DFT results

compound & symmetry & method & mean atomic volume [Å^3/atom] \\
\hline
orthorhombic Y2ZrO5 & No. 62 & GGA-PBEsol & 14.0 \\
cubic Zn4WO7 & No. 216 & GGA-PBEsol & 13.0 \\